First-principles data

formula	symmetry	case	functional	remark	result
loss of N(CH$_3$)$_2$ from Ti(N(CH$_3$)$_2$)2Cl$_2$* to give Ti(N(CH$_3$)$_2$)Cl$_2$* + N(CH$_3$)$_2$* on Si/Ti-terminated Ti$_5$Si$_3$(0001)	-	-	RPBE//rev-vdW-DF2	the program warned about an electronic state; the barrier may be far too high, as the path may not begin at the reactant's lowest pose; it probably has a faster way to split	E$_a$ from the adsorbed reactant 0.63 eV; TS energy vs. gas-phase reactant -0.56 eV
reaction Ru(EtCp)2* → Ru(EtCp)* + (EtCp)* on Al-terminated RuAl(100) precovered with 1.2 (EtCp) per nm²	-	1.61 nm² cell	harmonic transition-state theory on RPBE//rev-vdW-DF2	the barrier may be too high, as the path starts above the reactants' lowest state; the layer rearranges into a higher form than its reference, and a lower one may exist; the search may have missed a lower arrangement of the layer; the saddle is mainly another motion than the bond's breaking; may be too fast, as any rise to the separated fragments isn't counted; the reactant is unbound in this method, so this means little	decadic logarithm of the forward rate coefficient in s⁻¹ at 200 °C -15.9; decadic logarithm of the forward rate coefficient in s⁻¹ at 300 °C -10.9; decadic logarithm of the forward rate coefficient in s⁻¹ at 400 °C -7.3
P-doped anatase TiO$_2$ (4 P on Ti sites and 1 Ti vacancy per 16 formula units)	-	lowest arrangement found, stress-free, space group P1, the ideal anatase cell's axes a ≤ b, single domain at 0 K and fixed strain	DFT (PBEsol)	the same calculation in r2SCAN+rVV10 missed its lab check	Tr(ε$_{static}$)/3 22.4; static dielectric constant along a 35.2; total (electronic + ionic) dielectric constant along b 17.4; static permittivity parallel to the c axis 14.6
InP (indium(III) phosphide)	F$\bar{4}$3m	O substituting for P at the In core of a 30° Shockley partial, Burgers vector 1/6⟨112⟩, line along ⟨110⟩, glide plane (111), core structure: glide set, with its core atoms paired along the line, one defect per 16.7 Å of line	HSE06 on r2SCAN geometries	the same calculation in r2SCAN missed its lab check in Si; includes the potential of a charged line, which depends on the cell	E$_b$ to the dislocation (E$_b$ > 0 attractive), E$_F$ − E$_{VBM}$ = 0.83 eV 0.81 eV; E$_b$ to the dislocation (E$_b$ > 0 attractive), E$_F$ − E$_{VBM}$ = 1.33 eV 0.62 eV
regular Si atom (as a self-trapping site) near the interface of amorphous HfO2 on amorphous SiO2	-	2.9 Å into the amorphous SiO2 from interface 1, at a site bonded to 4 O, Fermi level at the VBM of amorphous HfO2	DFT (r2SCAN)	one site in one model; a nearby site is lower; not converged with the cell's size; not checked against measurements	relative formation energy at q = -2, referenced to the neutral site as built 10.36 eV
KTaO$_3$ (potassium tantalum oxide)	Pm$\bar{3}$m	cubic perovskite structure, in shear on (001) along [110], other stresses relaxed	DFT (PBEsol)	past the first instability in r2SCAN	τ$_{true}$(γ = 28%) 29.0 GPa; τ$_{true}$(γ = 31.5%) 32.4 GPa; τ$_{true}$(γ = 35%) 35.2 GPa; τ$_{true}$(γ = 38.5%) 37.1 GPa; τ$_{true}$(γ = 42%) 37.9 GPa; τ$_{true}$(γ = 45.5%) 37.6 GPa
hydrogen diffusion along the coincidence-site-lattice interface between iridium (111) and titanium-terminated TiN(111)	-	matched at 16:13 surface cells, rotated by 13.9°, TiN strained by 0.8% and 0.8%	RPBE	the same calculation in r2SCAN missed its lab check; an idealized interface	barrier to interstitial diffusion of H along [$\bar{1}$01] 0.43 eV; barrier to interstitial diffusion of H along [1$\bar{2}$1] 0.43 eV
zinc-blende GaAs	F-43m	C on As's site next to a vacancy of As, charge -1, spin 1/2, about C1 symmetry, nucleus: C with 4 Ga at 1.98 to 2.07 Å, part of the defect, 4.67 Å from the atom with the most spin	PBEsol on HSE06 geometries	this charge is never the stable one	A$_{iso}$(¹³C) 0.34 MHz; b(¹³C) (where A∥ = a + 2b) 0.29 MHz; Voronoi spin population of the atom 0.002 electrons
amorphous GaZnO_x (Ga/Zn = 1/2)	-	O atom (bonded to 1 Ga and 3 Zn; to 4 Zn without the defect; 3.75 Å from the defect) at interstitial H (charge +1; as a hydroxyl; nearest metals Zn at 2.3 Å, Zn at 2.4 Å, Ga at 2.6 Å, Zn at 2.7 Å and Zn at 3.1 Å)	DFT (r2SCAN)	such values missed their lab check; a learned potential made the glass; includes a lasting rearrangement of the glass	¹⁷O quadrupolar coupling constant C_Q -2.14 MHz; η (EFG) 0.30
SiH$_3$SiHSiH$_3$ adsorbed on Ta-precovered (17.7 nm⁻²) Si-terminated TaSi$_2$(10$\bar{1}$2)	-	1.53 nm² cell	rev-vdW-DF2	the layer has a lower arrangement that the search missed	net QTAIM charge on the adsorbate -0.86 e; adsorption-induced work function shift Δφ -0.12 eV; top harmonic vibrational frequency of the adsorbed species 2156 cm^-1
bare Ge(100), with buckled dimers (p(2×2))	-	C atom (bonded to 3 F and C; one of 2 alike) of intact adsorbed hexafluoroacetylacetone (enol), coverage 0.78 per nm²	r2SCAN ΔSCF on r2SCAN+rVV10 geometries	not checked against measurements	initial-state part of the C 1s shift (relative to C bonded to 3 F and C in gaseous Hhfac, a mean over 2 such atoms) -0.69 eV
non-crystalline In–Ga–Zn oxide with [In]:[Ga]:[Zn] = 3:1:1	-	In atom (bonded to 6 O; 2.81 Å from the defect) at interstitial H (charge -1; as a hydroxyl; nearest metals Ga at 2.4 Å, Zn at 2.5 Å, In at 2.6 Å, In at 2.8 Å and In at 2.9 Å)	DFT (r2SCAN)	such values missed their lab check, which had only other elements; a learned potential made the glass; it may ionize in a larger cell; metals trap two of the electrons, and in HSE06 such forms are almost never as stable as charge +1; includes a lasting rearrangement of the glass	C_Q (e²qQ/h) of ¹¹⁵In -210 MHz; η (EFG) 0.67
Ta at the Σ7 (321)[-111] symmetric tilt grain boundary in fcc Cu	-	most stable site, one solute atom per 0.96 nm²	DFT (r2SCAN)	-	smallest Ta-Cu spacing around the Ta solute 2.55 Å; Bader charge on the Ta solute atom 1.25 e; V$_{Vor}$(Ta solute) 14.0 Å³
alpha-aluminium oxide	R$\bar{3}$c	substitutional Tc impurity at the Al site, charge -1, spin 1/2, about C3 symmetry, nucleus: O with 4 Al at 1.83 to 2.01 Å, 4.4 Å from the atom with the most spin, mean of 3 alike	hybrid DFT (HSE06)	-	¹⁷O hyperfine coupling (A$_{xx}$ + A$_{yy}$ + A$_{zz}$)/3 -1.45 MHz; ¹⁷O dipolar hyperfine coupling T (A∥ = a$_{iso}$ + 2T) -0.28 MHz; e²qQ/h for ¹⁷O 2.17 MHz; quadrupole asymmetry parameter 0.20; Voronoi spin population of the atom 0.001 electrons; p contribution to the site's PAW-sphere spin magnetisation 0.001 electrons
HfN (hafnium mononitride)	Fm$\bar{3}$m	Os diffusion by exchange with a vacancy, on N's site, paired with a vacancy of N, rich limits set by the pure elements or spontaneous vacancies, ignoring other compounds	PBEsol on r2SCAN geometries	the same calculation in r2SCAN missed its lab check; diffusion in real samples may be far faster	Hf-rich activation energy for diffusion via equilibrium vacancies 3.16 eV; N-rich activation energy for diffusion via equilibrium vacancies 5.06 eV
substitutional Al on Ti sites at the (131) twin boundary in C54 TiSi$_2$	-	1.37 solute atoms per nm², with a the shortest axis and c the longest	DFT (r2SCAN)	-	minimum Al-Si distance 2.54 Å; minimum Al-Ti distance 2.95 Å; Bader charge on the aluminum solute 1.82 e; normal expansion relative to the clean grain boundary 0.06 Å